DFT results

BaRe2O8·H2O (space group P-1), (001) surface, ending in 2 H over 2 O, from the bulk band edges by HSE06 hybrid DFT => E_vac − E_VBM 8.2 eV
c-Si, complex of a F interstitial and a substitutional Au dopant (F_i–Au_Si) by HSE06 hybrid DFT (remark: another spin is within 0.1 eV) => total magnetic moment in charge state 0 2 μB
tetragonal Mg6CdZnO8 (space group P4/mmm, no. 123), Mg-on-Zn antisite defect (Mg_Zn), in the growth that favours it most by r2SCAN with HSE06 band edges (remark: Its formation energy is below zero at every Fermi level, so either the crystal takes up this defect in bulk, or a competing phase that would limit it isn't listed) => defect formation enthalpy with the Fermi energy at midgap -0.29 eV
monoclinic YAg3P2S8 (001) surface (space group C2/c, no. 15), terminated by S over 2 S, P and S by r2SCAN meta-GGA => shift of the outer S atoms toward the vacuum, relative to the slab midplane -0.48 Å